We ran r²SCAN molecular dynamics on the P PKA in GaP [F-43m, No. 216] (primary knock-on atom with 4 bonds to Ga, initial velocity along [0.75 0.4 1], 54° from head-on with a bonded neighbor, aimed 1.3 Å wide of the P atom 3.6 Å ahead, 144-atom system at 0 K) and found that its maximum displacement of the primary knock-on atom after a recoil of 17.2 eV is 5.78 Å, its maximum displacement of the primary knock-on atom after a recoil of 18.8 eV is 5.36 Å and its maximum displacement of the primary knock-on atom after a recoil of 20.6 eV is 6.79 Å.